- amorphous SiO2 with 4.1 Si-CH3 per nm², one impact of a neutral 25 eV Kr atom, incident along the normal, aimed at a point 0.1 Å from the highest Si atom, on a line that passes 1.28 Å from H 1.7 Å above the top and 1.40 Å from C 0.8 Å above the top, slab at 0 K: r2SCAN molecular dynamics (remark: not checked against measurements; one trajectory, not a mean; a learned potential made the glass) number of the slab's bonds left broken (between the atoms that remain, after relaxing) 0.00, number of new bonds in the slab (between the atoms that remain, after relaxing) 0.00
- clean Si(100) surface with the p(2×2) buckled-dimer reconstruction, one impact of a neutral 75 eV Ar atom, normal incidence, impact parameter 1.79 Å to a topmost Si and 0.84 Å to a second Si 1.4 Å below the top, T = 0 K: r2SCAN molecular dynamics (remark: not checked against measurements; the slab is thin for this impact; not converged with the k-mesh; one trajectory, not a mean) number of the slab's bonds left broken (between the atoms that remain, after relaxing) 29, number of new bonds in the slab (between the atoms that remain, after relaxing) 43